compound; space group; system; theory; remark; result
orthorhombic BaSrB2F10; Imm2; -; HSE06; -; calculated band gap 9.12 eV
orthorhombic RuCoAl2; Pmm2; neutral Ru vacancy defect (Vac_Ru) (next to 8 Al), 24-atom cell; LDA; -; density of states within about 0.4 eV of the Fermi level 0.587 states/eV per atom
CsFeF4; Pbcm; Rb substituting for Cs, 1 in 4; r2SCAN; "not the ground state; doubtful: it includes the strain energy of another functional's geometry"; substitution energy 0.11 eV
tetragonal MoCo3Si5; I-4m2; Ru substituting for Co (Ru_Co) (next to 8 Si), 1 in 12; N12; -; density of states within about 0.4 eV of the Fermi level 0.339 states/eV per atom
tetragonal Rb2TeCl6; I4/m; -; r2SCAN; -; "lattice constant a 7.253 Å; lattice constant c 10.37 Å"
Zn3AsBr2I; Pm; neutral Zn vacancy (next to 1 As and 3 Br), 28-atom cell, from the pure elements; HSE06; doubtful: it includes the strain energy of another functional's geometry; formation energy 2.75 eV
monoclinic Rb2VF2Cl4(110) slab; C2/m; 22.4 Å film; LDA+U; -; net magnetic moment 0.11 μB per atom
CdHg2Zn2Se5; I-4m2; (100) surface, 8.3 Å film; r2SCAN+D4; -; ionization potential 5.62 eV
tetragonal Cd3Hg2S4Se; I-4m2; -; LDA; doubtful: it includes the strain energy of another functional's geometry; formation energy -0.48 eV per atom
triclinic InGa6AsSb6; P1; neutral As self-interstitial (As_i), 42-atom cell, from the pure elements; r2SCAN; -; formation energy 2.04 eV
tetragonal Sc4Ge2O; I4/mmm; -; PBEsol; -; lowest optical phonon at the zone centre (negative if imaginary) 110.2 cm⁻¹
Y4BiTe3; I4/mmm; (100) surface, 9.2 Å film; HSE06; doubtful; density of states within about 0.2 eV of the Fermi level 0.404 states/eV per atom